First-principles data

monoclinic GeN2OSi (space group No. 8) was studied in DFT-PBE, where its cell volume per atom equals 13.1 Å³ per atom. Within PBE+D3(BJ), rhombohedral Cl2N2SbV (space group No. 160) is found to have a cell volume per atom of 16.2 Å³ per atom. Within MACE-MPA-0 (machine-learned potential), monoclinic MoSi4W (space group No. 12) is found to have a cell volume per atom of 13.5 Å³ per atom. orthorhombic BiNbTe4 (space group No. 31) was studied in DFT-PBEsol, where its cell volume per atom equals 30.3 Å³ per atom. triclinic BrCl5H4K2O2 (space group No. 1) was studied in DFT-PBEsol, where its cell volume per atom equals 24.5 Å³ per atom. Within PET-OMat-S (machine-learned potential), hexagonal CoRh (space group No. 194) is found to have a cell volume per atom of 12.7 Å³ per atom. rhombohedral CdPbTe2 (space group No. 160) was studied in r2SCAN+D3(BJ), where its cell volume per atom equals 38.3 Å³ per atom. Within DFT-PBE, cubic Ag4Br3Cl (space group No. 221) is found to have a cell volume per atom of 24.2 Å³ per atom.